Formula & Symmetry & System & Theory & Remark & Result \\
\hline
cubic Si & Fd-3m & F interstitial at the perfect screw (0°) dislocation, Burgers vector 1/2⟨110⟩, line along ⟨110⟩, core structure: glide set, reconstructed with a double period, one defect per 15.4 Å of line & HSE06 on r2SCAN geometries & not checked against measurements & equilibrium charge state q at the dislocation core for E_F = E_VBM + E_g/2 1 e; thermodynamically stable defect charge state in bulk, midgap Fermi level 1 e; Fermi level above the bulk VBM at which the defect at the core changes between charge states +1 and 0 0.70 eV; +1/-1 charge-state transition energy in the bulk crystal, away from the dislocation, referenced to the bulk valence band edge 0.83 eV \\
cubic InP & F-43m & Li_i at the P-terminated core of the 90° Shockley partial, Burgers vector 1/6⟨112⟩, line along ⟨110⟩, glide plane (111), core structure: glide set, with the double-period reconstruction, one defect per 16.7 Å of line & HSE06 on r2SCAN geometries & not checked against measurements & equilibrium charge state q at the dislocation core for E_F = E_VBM + E_g/2 1 e; thermodynamically stable defect charge state in bulk, midgap Fermi level 1 e \\
single Ni impurity atom in glassy SiOₓ with x = 1.75 & - & E_F at midgap & r2SCAN+rVV10 on r2SCAN geometries & not checked against measurements; the glass is a bond-switching model & most stable charge state 0.00 e \\
hexagonal GaN & P63mc & Ga-site Zn at a c-type TSD, b = [0001], u = [0001], lowest-energy core of those found, linear defect density 1/(10.4 Å) & HSE06 on r2SCAN geometries & not checked against measurements & equilibrium charge state q at the dislocation core for E_F = E_VBM + E_g/2 1 e; thermodynamically stable defect charge state in bulk, midgap Fermi level -1 e; Fermi level above the bulk VBM at which the defect at the core changes between charge states +1 and -1 1.84 eV; 0/-1 charge-state transition energy in the bulk crystal, away from the dislocation, referenced to the bulk valence band edge 0.27 eV \\
interstitial Sr solute atom in amorphous Si:H with c_H = 10 at.% & - & E_F at midgap & PBEsol on r2SCAN geometries & not checked against measurements; a learned potential made the glass; no lower charge was tried; this method may prefer other sites & most stable charge state 0.00 e \\
Hf interstitial in a-HfO2 & - & E_F at midgap & r2SCAN+rVV10 on r2SCAN geometries & not checked against measurements; a learned potential made the glass & most stable charge state 4 e \\
hexagonal SiC & P63mc & Si-site Mg at the Si-core 90° partial (Shockley type, basal plane), 4H polytype, Burgers vector 1/3⟨1-100⟩, line along ⟨11-20⟩, glide plane (0001), core structure: glide set, with the double-period reconstruction, one defect per 12.3 Å of line & HSE06 on r2SCAN geometries & not checked against measurements & equilibrium charge state q at the dislocation core for E_F = E_VBM + E_g/2 0.00 e; thermodynamically stable defect charge state in bulk, midgap Fermi level -2 e; Fermi level above the bulk VBM at which the defect at the core changes between charge states +2 and +1 0.86 eV; Fermi level above the bulk VBM at which the defect at the core changes between charge states +1 and 0 0.91 eV; Fermi level above the bulk VBM at which the defect at the core changes between charge states 0 and -2 1.83 eV; +1/0 charge-state transition energy in the bulk crystal, away from the dislocation, referenced to the bulk valence band edge 0.32 eV \\
one extra Ir atom in amorphous SiC:H containing 42% H & - & E_F at midgap & HSE06 on r2SCAN geometries & not checked against measurements; the glass is a bond-switching model; no lower charge was tried & most stable charge state -1 e \\